Calculated properties

compound, space group, case, functional, result, experimental value
zinc-blende CdS, F-43m, -, "AMSET (r2SCAN's bands fitted to HSE06's, with spin-orbit coupling)", "n-type carrier mobility at 300 K computed with AMSET 263 cm²/Vs; peak n-type thermoelectric power factor S²σ at 300 K from AMSET 4.8 μW/(cm K²); AMSET-predicted Seebeck coefficient α at 300 K for 10¹⁹ cm⁻³ electron doping -110 μV/K; electrical conductivity σ calculated with AMSET for 10¹⁹ cm⁻³ electron doping at 300 K 403 S/cm; ZT at optimal n-type doping (T = 300 K, assumed κ_L) 0.12; electron mobility μ_e at 300 K along the second-highest-mobility axis (AMSET) 263 cm²/Vs", electron mobility 20 cm²/(V s) (sphalerite)
MgZn2O3, P-3m1, "temperature: 300, carriers: electrons, doping: 19", AMSET in r2SCAN, n-type carrier mobility at 300 K computed with AMSET 210 cm²/Vs; AMSET-predicted Seebeck coefficient α at 300 K for 10¹⁹ cm⁻³ electron doping -107 μV/K; peak n-type thermoelectric power factor S²σ at 300 K from AMSET 3.4 μW/(cm K²), -